Calculations on Ni$_{2}$Pd$_{2}$Au$_{3}$In$_{2}$ (space group No. 8) with r2SCAN yield an avg. distance from Pd to its 12 NNs of 2.825 angstrom and an avg. distance from Ni to its 12 NNs of 2.819 angstrom.

With r2SCAN, we obtain for Ti$_{4}$PdPt$_{3}$ (space group No. 42) an avg. distance from Pd to its 12 NNs of 2.797 angstrom.

With PBEsol, we obtain for Mn$_{2}$Fe$_{4}$CoNiPd$_{4}$ (space group No. 25) an avg. distance from Pd to its 12 NNs of 2.645 angstrom.

Calculations on Ir4CuPd3 (space group C222) with r2SCAN yield an avg. distance from Pd to its 12 NNs of 2.712 angstrom.

With r2SCAN, we obtain for Nb$_{4}$Pd$_{5}$Pt (space group No. 38) an avg. distance from Pd to its 12 NNs of 2.830 angstrom.

With r2SCAN, we obtain for Ag4PdSn (space group C2) an avg. distance from Pd to its 12 NNs of 2.919 angstrom and an avg. distance from Ag to its 12 NNs of 2.926 angstrom.

With PBEsol, we obtain for FeCo4Pd2Pt3 (space group Pmm2) an avg. distance from Pd to its 12 NNs of 2.640 angstrom.

With r2SCAN, we obtain for Nb$_{4}$PdPt$_{5}$ (space group No. 65) an avg. distance from Pd to its 12 NNs of 2.840 angstrom.

Calculations on Ir$_{4}$NiPd$_{4}$ (space group No. 44) with r2SCAN yield an avg. distance from Pd to its 12 NNs of 2.721 angstrom.

With r2SCAN, we obtain for Ni3PdAu2Zn2 (space group Fmmm) an avg. distance from Pd to its 12 NNs of 2.673 angstrom.

With r2SCAN, we obtain for NiPd$_{5}$InSn (space group No. 38) an avg. distance from Pd to its 12 NNs of 2.802 angstrom.

Calculations on Co$_{6}$PdPt$_{3}$Ni$_{6}$ (space group No. 42) with r2SCAN yield an avg. distance from Pd to its 12 NNs of 2.571 angstrom.